First-principles data

Se (space group R-3, rhombohedral)
functional: r2SCAN meta-GGA
remark: doubtful: it includes the strain energy of another functional's geometry
energy relative to the P3221 structure: 22.77 meV/atom

rutile GeO2 (space group P4_2/mnm, tetragonal)
functional: DFT (PBE)
remark: doubtful: it includes the strain energy of another functional's geometry
energy relative to the P3221 structure: -3.79 meV/atom

stishovite (SiO2)
functional: r2SCAN meta-GGA
remark: doubtful: it includes the strain energy of another functional's geometry
energy relative to the P3221 structure: 134.8 meV/atom